formula  system  functional  remark  core-level Hf 4f7/2 binding energy (from the vacuum level of the adsorbate-free surface, calibrated to one measured line) [eV]
fluorinated (001) surface of monoclinic HfO2 with a bridging F coverage of 7.6 nm⁻²  surface Hf atom (bonded to 4 O and 2 F, and to C of the adsorbate; 1.0 Å below the adsorbate-free surface's top heavy atom) beside intact adsorbed Ru(EtCp)2, at a coverage of 0.95/nm²  PBEsol ΔSCF on r²SCAN+rVV10 geometries  its lab check passed, but had no case like this; one of several forms of this termination; the surface is metastable, as it has a lower form; its calibration, in a metal, may not carry over; less sure, as electrons probably drifted into a level that the hole pulls down; less sure for a transition metal in a compound  22.16
GaN(10-10) surface with every topmost Ga capped by one OH and every topmost N by one H  Hf atom (in C8H25HfN4; bonded to 4 N, and to 2 O of the surface) of reacted Hf(NMe2)4 (split into C6H18HfN3 (on O) and C2H7N (with H from the slab, with no bond to the surface)), at a coverage of 1.01/nm²  r²SCAN ΔSCF on r²SCAN+rVV10 geometries  its lab check passed, but had no case like this; its calibration, in a metal, may not carry over; other products may be lower; less sure for a transition metal in a compound  19.75